We ran PBE+D3 on Hg2AsI(11-20) surface (R3m) (9.0 Å thin film) and found that its IP is 5.1 eV. When a (100) slab of hafnia (HfO2) (approx. thickness 9 Å, Ti instead of the outermost Hf) is calculated with GGA-PBE, the E_vac − E_CBM is 4.3 eV. When the (110) surface of Zr2CN (P4/mmm) (7.0 Å film) is calculated with GGA-PBE, the surface energy σ is 1.5 J/m^2. When Rb4SeS (P4/mmm) is calculated with GGA-PBEsol, the me* is 0.32 m0.